Calculated properties

Within PBEsol, stishovite (SiO2) (space group P42/mnm) (remark: doubtful: it includes the strain energy of another functional's geometry) is found to have a ΔE (vs. P1 phase) of 27.51 meV per atom.